Computed values

With PET-OMat-S+D3(BJ) (machine-learned potential), we obtain for Ag3 P1 Se4 (No. 31) (+0.8% biaxial strain in the (100) plane) an E_strain of 0.706 meV/atom and an average in-plane stress (tensile positive) of 0.589 GPa. With MACE-MPA-0 (machine-learned potential), we obtain for Co4 Nb8 Sb3 Sn1 (No. 8) (-3.6% biaxial strain in the (100) plane) an E_strain of 31.39 meV/atom and an average in-plane stress (tensile positive) of -7.606 GPa. With MACE-MPA-0 (machine-learned potential), we obtain for Pt4 Si3 Sr2 (No. 119) (-2% biaxial strain in the (100) plane) an E_strain of 9.233 meV/atom and an average in-plane stress (tensile positive) of -3.861 GPa. With PET-OMat-S (machine-learned potential), we obtain for Co1 Pt3 (No. 221) (+2% biaxial strain in the (110) plane, other dimensions held) an E_strain of 17.07 meV/atom and an average in-plane stress (tensile positive) of 8.997 GPa. Calculations on Al1 Mn1 Ru1 Zr1 (No. 216) (+0.8% uniaxial strain along [001]) with PET-OMat-S (machine-learned potential) yield an E_strain of 0.345 meV/atom and a uniaxial normal stress (compression negative) of 0.966 GPa. Calculations on Pb6 S5 Se1 (No. 12) (-1.6% uniaxial strain along [100]) with SevenNet-l3i5 (machine-learned potential) yield an E_strain of 1.079 meV/atom and a uniaxial normal stress (compression negative) of -0.774 GPa. Calculations on TaZn7 (Fm-3m) (+3% uniaxial strain along [111], other dimensions held) with OFR2 (remark: doubtful) yield an E_strain of 5.295 meV/atom. With CHGNet 0.3.0 (machine-learned potential), we obtain for rock-salt cadmium(II) telluride (No. 225) (+1.6% uniaxial strain along [001]) an E_strain of 0.124 meV/atom and a uniaxial normal stress (compression negative) of -0.017 GPa.